When ordered Sn0.5Ge0.5Si2P4 (Pm, #6) is calculated with optB88-vdW, the mean density of states in a window of roughly ±0.4 eV centred on EF is 0.166 states/eV per atom. Experimentally, TaC (Fm-3m) has a density of 14.48 g/cm³ (fcc) and a = 4.456 Å (fcc, 298 K). We ran DFT (LDA) on B1 tantalum monocarbide and found that its calculated density is 14.93 g/cm³, its average nearest-neighbour interatomic distance is 2.206 Å, its a is 4.411 Å and its Ta-site bond length averaged over the 6 nearest neighbours is 2.206 Å. When BaSnO2Se (P4/mmm, #123) (constrained to the BaSnO2S lattice) is calculated with r2SCAN+D3(BJ), the calculated band gap Eg is 0.00 eV. When antiperovskite Sr3SnO is calculated with DFT-r2SCAN (remark: doubtful: so small a gap may close between the k-points), the calculated band gap Eg is 0.05 eV. When ordered WS0.5Se0.5Te (P3m1, #156) (-3% (0001) biaxial strain) is calculated with DFT (LDA), the calculated band gap Eg is 0.45 eV. When GeBiSbTe4 (R3m, #160) (+2% (0001) biaxial strain) is calculated with DFT (LDA) (remark: doubtful), the mean density of states in a window of roughly ±0.2 eV centred on EF is 0.261 states/eV per atom. When tetragonal barium peroxide is calculated with DFT-HSE06, the calculated band gap Eg is 3.86 eV. We ran DFT-PBEsol on ordered PdSe0.75S1.25 (R3, #146) (-0.8% (0001) biaxial strain) and found that its mean density of states in a window of roughly ±0.4 eV centred on EF is 0.579 states/eV per atom, its E(ε) − E(0) is 1.034 meV/atom and its mean in-plane stress σ∥ (positive = tensile) is -1.069 GPa.